Computed values

HSE06 on r²SCAN geometries gives an O atom (neighbours In at 2.07 Å (which has 6 O), In at 2.07 Å (4 O), In at 2.17 Å (6 O); 3.09 Å from the defect) at an O vacancy (charge +1; the missing O was bonded to 1 In, 1 Ga and 2 Zn; nearest metals Ga at 1.9 Å, In at 2.2 Å, Zn at 2.4 Å, Zn at 2.6 Å and Ga at 3.4 Å) in a-InGaZnO$_{4}$ cooled at a rate of 270 × 10¹² K/s (remark: not checked against measurements; a learned potential made the glass; this form is never the stable one in HSE06) an isotropic ¹⁷O hyperfine coupling of -36.6 MHz, a principal ¹⁷O hyperfine value (smallest in size) of -27.6 MHz, a principal ¹⁷O hyperfine value (middle in size) of -28.3 MHz and a principal ¹⁷O hyperfine value (largest in size) of -53.8 MHz.